Simulation summary

clean Ir(111) surface, band of the symmetric Ir-O stretch of O bonded to three Ir (one mode per cell) at the reacting site after the step OH* → O* + H* (earlier: OH is adsorbed alone), slab model with a cell area of 1.0 nm² by rev-vdW-DF2 (remark: the product may have lower forms) -> average bond length for the stretching mode 2.057 Å
cubic (zinc-blende) ZnS(110) with H₂S adsorbed two-thirds molecularly and one-third dissociatively as SH and H, at one molecule per surface Zn site, band of the antisymmetric Hf-Cl stretch of Cl bonded to Hf (one mode per cell) at the reacting site after the step S-H* + HfCl4 → S-HfCl3* + HCl, slab model with a cell area of 1.2 nm² by rev-vdW-DF2 (remark: the product may have lower forms) -> average bond length for the stretching mode 2.356 Å
CH₃–Si(111) with one CH₃ on every atop site, band of the Si-C stretch of CH3 bonded to Si (9 modes per cell), slab model with a cell area of 1.2 nm² by rev-vdW-DF2 -> average bond length for the stretching mode 1.917 Å
bare Mo(110), band of the C-H stretch of CH3 bonded to Mo and Si (the highest in wavenumber of 3 such; 2 modes per cell) at the reacting site before the step F* + SiMe3* → SiMe3F (earlier: SiMe3F dissociates at its bond to F), 1.1 nm² cell by DFT-PBEsol -> average bond length for the stretching mode 1.103 Å
amorphous SiO₂ surface with 4.1 OH groups per nm², band of the O-H stretch of hydrogen-bonded OH bonded to Si (one mode per cell) at the reacting site before the step O-H* + (O)2MoCl3* → (O)3MoCl2* + HCl (earlier: MoCl5 binds at O-H and loses Cl as HCl, then the grafted group loses Cl as HCl to another O-H), slab model with a cell area of 1.5 nm² by rev-vdW-DF2 (remark: one small patch, and a learned potential made the glass) -> average bond length for the stretching mode 0.984 Å
hydroxylated α-Al₂O₃(0001) slab bearing 15.3 bridging OH per square nanometer of surface, band of the Mo-O stretch of O bonded to Al and Mo (one mode per cell) at the reacting site after the step O-MoCl4* + H2O → O-MoCl3(OH)* + HCl (earlier: MoCl5 binds at O-H and loses Cl as HCl), slab model with a cell area of 1.4 nm² by rev-vdW-DF2 (remark: the product may have lower forms) -> average bond length for the stretching mode 1.743 Å
clean W(110) surface, band of the C-H stretch of CH bonded to two C and W (mixed with the C-H stretch of CH bonded to two C and two W; 2 modes per cell) at the reacting site after the step RuCp2 → Ru(C5H5)* + C5H5*, slab model with a cell area of 1.1 nm² by r2SCAN+rVV10 (remark: the product may have lower forms) -> average bond length for the stretching mode 1.085 Å, interatomic force constant along the bond axis, from the Cartesian Hessian 32.5 eV/Å²
hydroxyl-covered monoclinic ZrO₂(001) with 7.5 bridged OH groups per nm², band of the O-H stretch of OH bonded to Hf and two Zr (one mode per cell) at the reacting site after the step O-H* + HfCl4 → O-HfCl3* + HCl, slab model with a cell area of 1.1 nm² by r2SCAN+rVV10 (remark: the product may have lower forms) -> average bond length for the stretching mode 0.965 Å, interatomic force constant along the bond axis, from the Cartesian Hessian 47.6 eV/Å²